| compound | space group | method | result |
|---|---|---|---|
| InAlSe3 | No. 169 | r²SCAN+rVV10 | calculated minimum direct energy gap 2.26 eV |
| NaTlPb2I6 | No. 146 | r²SCAN+rVV10 | volume 43 Å3/atom |